DFT results

| compound | symmetry | system | method | remark | surface energy γ [J/m2] |
|---|---|---|---|---|---|
| Hf3Se4 (hafnium selenide) | #176 | (11-20) surface | DFT-r2SCAN | - | 0.75 |
| Cs4BiSb3 (cesium bismuth antimonide) | #4 | (011) surface | DFT-r2SCAN | - | 0.14 |
| As1 Au1 Te1 (110) surface | #15 | - | r²SCAN+rVV10 | - | 0.42 |
| Fe3Co2Ir3 | P4mm | (104) surface | DFT-r2SCAN | - | 2.40 |
| NaIn5Te8 (sodium indium telluride) | #119 | (112) surface | r²SCAN+rVV10 | may be polar | 0.45 |
| ScTiRu2 intermetallic | #123 | (110) surface | DFT-PBEsol | - | 2.41 |
| B4 Cr3 Si1 (110) surface | #47 | - | DFT-r2SCAN | - | 2.04 |
| ThCu2P2 | P-3m1 | (10-13) surface | DFT-r2SCAN | - | 0.80 |
| Ta6InSb (tantalum indium antimonide) | #200 | (111) surface | DFT-PBEsol | - | 2.17 |
| Hg2Zn3Se3 (mercury zinc selenide) | #25 | (010) surface | r²SCAN+rVV10 | - | 0.31 |
| Bi1 La1 O2 Te1 (131) surface | #63 | - | r²SCAN+rVV10 | - | 0.77 |
| ordered In0.8Ga0.2N (130) surface | #82 | - | r²SCAN+rVV10 | - | 2.21 |
| W2Si3O12 | R-3c | (10-14) surface | DFT-r2SCAN | - | 0.79 |
| Po2 Te3 (100) surface | #12 | - | r²SCAN+rVV10 | - | 0.35 |
| LiAl2F7 | C2/c | (100) surface | DFT-r2SCAN | may be polar | 2.84 |
| AgSi2P3 | Imm2 | (100) surface | r²SCAN+rVV10 | - | 0.86 |